Within r2SCAN+rVV10, a neutral Zn atom on In's site in clean InP (111)A substrate with the (2×2) surface structure (1.80 nm² surface cell) (remark: this method missed its lab check; a carrier lies partly on the slab's underside) is found to have a segregation energy to the first atomic layer from the fifth (negative values favor segregation) of -0.13 eV and a segregation energy from the fifth to the third atomic layer (negative if favorable) of -0.04 eV.
Within rev-vdW-DF2//r2SCAN+rVV10, a neutral S atom on C's site in 4H-SiC(11-20) with an adlayer of H (1.07 nm² supercell) (remark: r2SCAN+rVV10 missed its lab check; the dopant has lost some of that site's bonds) is found to have a ΔE_seg from layer 5 to the surface layer (negative = favourable) of -1.79 eV and a segregation energy from the fifth atomic layer to the top atomic layer, with that site's H gone to the gas as ½ H2 (negative if favourable) of -2.46 eV.